First-principles data

FeMnLaO$_{5}$ (Pbam, orthorhombic) was studied in r2SCAN+U, where its electron density-of-states effective mass equals 4.1 m₀, its N$_{C}$ (300 K) equals 2.1e+20 cm^-3, its separation between the lowest conduction band and the next one of the same spin equals 0.00 eV, its ΔE from CBM to opposite-spin CBM equals 0.69 eV, its effective mass (holes) equals 1.1 m₀ and its m*$_{DOS}$,h equals 0.99 m₀.
ReBa$_{2}$O$_{5}$ (Pnma, orthorhombic) was studied in r²SCAN, where its electron density-of-states effective mass equals 3.5 m₀, its N$_{C}$ (300 K) equals 1.6e+20 cm^-3, its separation between the lowest conduction band and the next one of the same spin equals 0.10 eV, its effective mass (holes) equals 2.2 m₀, its m*$_{DOS}$,h equals 5.6 m₀ and its effective valence band density of states (300 K) equals 3.3e+20 cm^-3.
Within r2SCAN+rVV10, C$_{7}$H$_{4}$EuO$_{5}$P (Pna2$_{1}$, orthorhombic) is found to have an electron density-of-states effective mass of 14 m₀, a N$_{C}$ (300 K) of 1.3e+21 cm^-3, a separation between the lowest conduction band and the next one of the same spin of 0.00 eV, a ΔE from CBM to opposite-spin CBM of 3.41 eV, an effective mass (holes) of 2.5 m₀ and a m*$_{DOS}$,h of 6.5 m₀.
Within r²SCAN, La(SeO3)F (P-1) is found to have an electron density-of-states effective mass of 4.5 m₀, a N$_{C}$ (300 K) of 2.4e+20 cm^-3, an energy difference between the first and second conduction bands of 0.13 eV, an effective mass (holes) of 3.0 m₀, a m*$_{DOS}$,h of 5.0 m₀ and an effective valence band density of states (300 K) of 2.8e+20 cm^-3.
ZrCu$_{4}$Te$_{4}$ (I$\bar{4}$2m, tetragonal) was studied in r2SCAN+rVV10, where its electron density-of-states effective mass equals 1.6 m₀, its N$_{C}$ (300 K) equals 5.1e+19 cm^-3, its energy difference between the first and second conduction bands equals 0.07 eV, its effective mass (holes) equals 0.92 m₀, its m*$_{DOS}$,h equals 2.0 m₀ and its effective valence band density of states (300 K) equals 7e+19 cm^-3.
Within r²SCAN, In$_{2}$O$_{5}$As (P$\bar{1}$, triclinic) is found to have an electron density-of-states effective mass of 1.0 m₀, a N$_{C}$ (300 K) of 2.6e+19 cm^-3, an energy difference between the first and second conduction bands of 1.79 eV, an effective mass (holes) of 3.0 m₀, a m*$_{DOS}$,h of 6.1 m₀ and an effective valence band density of states (300 K) of 3.7e+20 cm^-3.
Within r²SCAN, Ba$_{2}$CmO$_{4}$ (Pbam, orthorhombic) is found to have an electron density-of-states effective mass of 4.0 m₀, a N$_{C}$ (300 K) of 2e+20 cm^-3, a separation between the lowest conduction band and the next one of the same spin of 0.11 eV, an effective mass (holes) of 4.3 m₀, a m*$_{DOS}$,h of 8.2 m₀ and an effective valence band density of states (300 K) of 5.9e+20 cm^-3.
Pa$_{2}$BaCs$_{2}$O$_{7}$ (I4/mmm, tetragonal) was studied in r²SCAN, where its electron density-of-states effective mass equals 9.4 m₀, its N$_{C}$ (300 K) equals 7.2e+20 cm^-3, its energy difference between the first and second conduction bands equals 0.00 eV, its effective mass (holes) equals 1.7 m₀, its m*$_{DOS}$,h equals 1.8 m₀ and its effective valence band density of states (300 K) equals 6.2e+19 cm^-3.
Sr3EuRhO6 (R-3c) was studied in r²SCAN, where its electron density-of-states effective mass equals 23 m₀, its N$_{C}$ (300 K) equals 2.7e+21 cm^-3, its separation between the lowest conduction band and the next one of the same spin equals 2.07 eV, its effective mass (holes) equals 4.4 m₀, its m*$_{DOS}$,h equals 8.6 m₀ and its effective valence band density of states (300 K) equals 6.3e+20 cm^-3.
CrGe$_{2}$Br$_{6}$ (C2/m, monoclinic) was studied in r2SCAN+U+rVV10, where its electron density-of-states effective mass equals 1.9 m₀, its N$_{C}$ (300 K) equals 6.8e+19 cm^-3, its separation between the lowest conduction band and the next one of the same spin equals 0.82 eV, its ΔE from CBM to opposite-spin CBM equals 0.71 eV, its effective mass (holes) equals 3.2 m₀ and its m*$_{DOS}$,h equals 3.5 m₀.
LuZn3P3 (P63/mmc) was studied in r²SCAN, where its electron density-of-states effective mass equals 3.3 m₀, its N$_{C}$ (300 K) equals 1.5e+20 cm^-3, its energy difference between the first and second conduction bands equals 0.00 eV, its effective mass (holes) equals 0.43 m₀, its m*$_{DOS}$,h equals 0.72 m₀ and its effective valence band density of states (300 K) equals 1.5e+19 cm^-3.
Within r²SCAN, Li2U4W4O25 (C2/c) is found to have an electron density-of-states effective mass of 35 m₀, a N$_{C}$ (300 K) of 5.3e+21 cm^-3, an energy difference between the first and second conduction bands of 0.00 eV, an effective mass (holes) of 25 m₀, a m*$_{DOS}$,h of 14 m₀ and an effective valence band density of states (300 K) of 1.2e+21 cm^-3.
BaCaSc2F10 (I4/mmm) was studied in r²SCAN, where its electron density-of-states effective mass equals 26 m₀, its N$_{C}$ (300 K) equals 3.3e+21 cm^-3, its energy difference between the first and second conduction bands equals 0.00 eV, its effective mass (holes) equals 27 m₀, its m*$_{DOS}$,h equals 27 m₀ and its effective valence band density of states (300 K) equals 3.6e+21 cm^-3.
Within r²SCAN, O-form P$_{2}$O$_{5}$ is found to have an electron density-of-states effective mass of 0.55 m₀, a N$_{C}$ (300 K) of 1e+19 cm^-3, an energy difference between the first and second conduction bands of 1.61 eV, an effective mass (holes) of 9.7 m₀, a m*$_{DOS}$,h of 9.2 m₀ and an effective valence band density of states (300 K) of 7.1e+20 cm^-3.
Cu$_{2}$ErPrO$_{2}$S$_{2}$ (P4mm, tetragonal) was studied in r²SCAN, where its electron density-of-states effective mass equals 0.38 m₀, its N$_{C}$ (300 K) equals 5.9e+18 cm^-3, its energy difference between the first and second conduction bands equals 0.60 eV, its effective mass (holes) equals 1.3 m₀, its m*$_{DOS}$,h equals 2.8 m₀ and its effective valence band density of states (300 K) equals 1.2e+20 cm^-3.
Within r2SCAN+rVV10, K3Pu3GeS8 (R-3m) is found to have an electron density-of-states effective mass of 19 m₀, a N$_{C}$ (300 K) of 2.2e+21 cm^-3, a separation between the lowest conduction band and the next one of the same spin of 0.00 eV, a ΔE from CBM to opposite-spin CBM of 1.75 eV, an effective mass (holes) of 3.9 m₀ and a m*$_{DOS}$,h of 11 m₀.
NpBiY$_{2}$O$_{8}$ (Cmmm, orthorhombic) was studied in r²SCAN, where its electron density-of-states effective mass equals 3.5 m₀, its N$_{C}$ (300 K) equals 1.6e+20 cm^-3, its separation between the lowest conduction band and the next one of the same spin equals 1.16 eV, its effective mass (holes) equals 1.4 m₀, its m*$_{DOS}$,h equals 3.4 m₀ and its effective valence band density of states (300 K) equals 1.5e+20 cm^-3.
Ra2MnTaO6 (I4/mmm) was studied in r2SCAN+U, where its electron density-of-states effective mass equals 2.1 m₀, its N$_{C}$ (300 K) equals 7.6e+19 cm^-3, its separation between the lowest conduction band and the next one of the same spin equals 1.72 eV, its effective mass (holes) equals 0.89 m₀, its m*$_{DOS}$,h equals 2.3 m₀ and its effective valence band density of states (300 K) equals 8.8e+19 cm^-3.
Ti$_{3}$SeBr$_{7}$ (P3, trigonal) was studied in r2SCAN+U+rVV10, where its electron density-of-states effective mass equals 12 m₀, its N$_{C}$ (300 K) equals 1e+21 cm^-3, its separation between the lowest conduction band and the next one of the same spin equals 0.00 eV, its ΔE from CBM to opposite-spin CBM equals 0.42 eV, its effective mass (holes) equals 6.6 m₀ and its m*$_{DOS}$,h equals 6.5 m₀.
U$_{3}$Fr$_{2}$S$_{8}$ (C2/m, monoclinic) was studied in r2SCAN+rVV10, where its electron density-of-states effective mass equals 5.7 m₀, its N$_{C}$ (300 K) equals 3.4e+20 cm^-3, its separation between the lowest conduction band and the next one of the same spin equals 0.08 eV, its effective mass (holes) equals 4.0 m₀, its m*$_{DOS}$,h equals 6.5 m₀ and its effective valence band density of states (300 K) equals 4.1e+20 cm^-3.
Within r2SCAN+rVV10, BiLi$_{3}$I$_{6}$ (C2, monoclinic) is found to have an electron density-of-states effective mass of 2.7 m₀, a N$_{C}$ (300 K) of 1.1e+20 cm^-3, an energy difference between the first and second conduction bands of 0.21 eV, an effective mass (holes) of 1.1 m₀, a m*$_{DOS}$,h of 2.4 m₀ and an effective valence band density of states (300 K) of 9.1e+19 cm^-3.
Lu$_{2}$Li$_{4}$O$_{5}$ (Cmmm, orthorhombic) was studied in r²SCAN, where its electron density-of-states effective mass equals 0.67 m₀, its N$_{C}$ (300 K) equals 1.4e+19 cm^-3, its energy difference between the first and second conduction bands equals 1.59 eV, its effective mass (holes) equals 0.92 m₀, its m*$_{DOS}$,h equals 2.0 m₀ and its effective valence band density of states (300 K) equals 7e+19 cm^-3.
Rb2Li14Pd3O14 (Immm) was studied in r²SCAN, where its electron density-of-states effective mass equals 8.0 m₀, its N$_{C}$ (300 K) equals 5.6e+20 cm^-3, its energy difference between the first and second conduction bands equals 0.00 eV, its effective mass (holes) equals 6.4 m₀, its m*$_{DOS}$,h equals 8.1 m₀ and its effective valence band density of states (300 K) equals 5.8e+20 cm^-3.
Within r2SCAN+U, CuMgNiF6 (P42nm) is found to have an electron density-of-states effective mass of 7.7 m₀, a N$_{C}$ (300 K) of 5.3e+20 cm^-3, a separation between the lowest conduction band and the next one of the same spin of 2.81 eV, a m*$_{DOS}$,h of 44 m₀, an effective valence band density of states (300 K) of 7.4e+21 cm^-3 and a spacing between the uppermost valence band and the next one of like spin of 0.64 eV.
ordered Rb₁.₅Li₀.₅S (Ibam) was studied in r2SCAN+rVV10, where its electron density-of-states effective mass equals 0.37 m₀, its N$_{C}$ (300 K) equals 5.8e+18 cm^-3, its energy difference between the first and second conduction bands equals 1.28 eV, its effective mass (holes) equals 2.9 m₀, its m*$_{DOS}$,h equals 7.4 m₀ and its effective valence band density of states (300 K) equals 5.1e+20 cm^-3.
Within r²SCAN, PuBi$_{2}$TlO$_{8}$ (C2/m, monoclinic) is found to have an electron density-of-states effective mass of 2.9 m₀, a N$_{C}$ (300 K) of 1.2e+20 cm^-3, a separation between the lowest conduction band and the next one of the same spin of 0.13 eV, an effective mass (holes) of 1.3 m₀, a m*$_{DOS}$,h of 3.9 m₀ and an effective valence band density of states (300 K) of 2e+20 cm^-3.
Pb$_{5}$BaS$_{6}$ (C2/m, monoclinic) was studied in r2SCAN+rVV10, where its electron density-of-states effective mass equals 0.25 m₀, its N$_{C}$ (300 K) equals 3.2e+18 cm^-3, its energy difference between the first and second conduction bands equals 0.67 eV, its effective mass (holes) equals 0.40 m₀, its m*$_{DOS}$,h equals 0.58 m₀ and its effective valence band density of states (300 K) equals 1.1e+19 cm^-3.
Within r2SCAN+U, CrK$_{2}$RbF$_{6}$ (P2$_{1}$/c, monoclinic) is found to have an electron density-of-states effective mass of 12 m₀, a N$_{C}$ (300 K) of 1.1e+21 cm^-3, a separation between the lowest conduction band and the next one of the same spin of 0.00 eV, a ΔE from CBM to opposite-spin CBM of 0.84 eV, a m*$_{DOS}$,h of 30 m₀ and an effective valence band density of states (300 K) of 4.1e+21 cm^-3.
Within r2SCAN+rVV10, CsBS$_{2}$ (R$\bar{3}$c, rhombohedral) is found to have an electron density-of-states effective mass of 4.5 m₀, a N$_{C}$ (300 K) of 2.4e+20 cm^-3, an energy difference between the first and second conduction bands of 0.00 eV, an effective mass (holes) of 4.1 m₀, a m*$_{DOS}$,h of 3.8 m₀ and an effective valence band density of states (300 K) of 1.9e+20 cm^-3.
Within r2SCAN+rVV10, C$_{4}$H$_{2}$Cl$_{2}$N$_{2}$ (P2$_{1}$/c, monoclinic) is found to have an electron density-of-states effective mass of 6.7 m₀, a N$_{C}$ (300 K) of 4.3e+20 cm^-3, an energy difference between the first and second conduction bands of 0.00 eV, an effective mass (holes) of 10 m₀, a m*$_{DOS}$,h of 11 m₀ and an effective valence band density of states (300 K) of 9.7e+20 cm^-3.
Ti$_{3}$MnSr$_{4}$O$_{12}$ (Im$\bar{3}$m, cubic) was studied in r2SCAN+U, where its electron density-of-states effective mass equals 3.3 m₀, its N$_{C}$ (300 K) equals 1.5e+20 cm^-3, its separation between the lowest conduction band and the next one of the same spin equals 0.19 eV, its effective mass (holes) equals 1.9 m₀, its m*$_{DOS}$,h equals 5.2 m₀ and its effective valence band density of states (300 K) equals 2.9e+20 cm^-3.
Na₃CoCr₃O₈ (R3̄m, no. 166) was studied in r2SCAN+U, where its electron density-of-states effective mass equals 2.5 m₀, its N$_{C}$ (300 K) equals 9.9e+19 cm^-3, its separation between the lowest conduction band and the next one of the same spin equals 0.18 eV, its effective mass (holes) equals 4.5 m₀, its m*$_{DOS}$,h equals 5.1 m₀ and its effective valence band density of states (300 K) equals 2.9e+20 cm^-3.